crystal	symmetry	method	result
Li2TlSbCl6	No. 148	r²SCAN+rVV10	closest Li–Cl contact distance 2.53 angstrom; closest Sb–Cl contact distance 2.66 angstrom; closest Tl–Cl contact distance 3.18 angstrom
Fr3Ag2Br7	No. 139	r²SCAN+rVV10	closest Ag–Br contact distance 2.68 angstrom; closest Fr–Br contact distance 3.66 angstrom
Sc5Rh4Al	No. 123	DFT (r2SCAN)	closest Sc–Rh contact distance 2.76 angstrom; closest Sc–Al contact distance 2.92 angstrom
HgIn	No. 166	DFT (r2SCAN)	closest Hg–In contact distance 3.04 angstrom
LiMgPtO4	No. 74	DFT (r2SCAN)	closest Pt–O contact distance 1.95 angstrom; closest Li–O contact distance 1.97 angstrom; closest Mg–O contact distance 2.05 angstrom
triclinic Cu4O(AsO4)2	-	r²SCAN+U	closest As–O contact distance 1.67 angstrom; closest Cu–O contact distance 1.91 angstrom
LiAgF4	No. 15	DFT (r2SCAN)	closest Ag–F contact distance 1.93 angstrom; closest Li–F contact distance 1.97 angstrom
AcScPuO6	P-31c	DFT (r2SCAN)	closest Pu–O contact distance 2.06 angstrom; closest Sc–O contact distance 2.11 angstrom; closest Ac–O contact distance 2.55 angstrom